Computed values

DFT-LDA run on Sn₂Zr₂SeS₇, two-dimensional structure (remark: doubtful: it includes the strain energy of another functional's geometry) finished: mixing enthalpy ΔH_mix with respect to ZrSnS₄ and ZrSnSe₄ in the same 2D structure = -5.281 meV atom⁻¹